Simulation summary

Task: estimate the DFT (r2SCAN) result for FrCuCoS₂ in I4̄m2.
Answer: average Bader charge of Fr 0.81 e, average Bader charge of Cu 0.50 e, average Bader charge of Co 0.83 e and average Bader charge of S -1.07 e

Task: estimate the DFT (r2SCAN) result for La₆Ni₃Ag in P2₁/m.
Answer: average Bader charge of La 0.95 e, average Bader charge of Ni -1.43 e and average Bader charge of Ag -1.38 e

Q: What does DFT (r2SCAN) give for RbK3Os2O6 in P-3?
A: The average Bader charge of Rb is 0.87 e, the average Bader charge of K is 0.86 e, the average Bader charge of Os is 1.47 e and the average Bader charge of O is -1.07 e.

Q: What does DFT (r2SCAN) give for InSe in I4/mmm?
A: The average Bader charge of In is 0.89 e and the average Bader charge of Se is -0.89 e.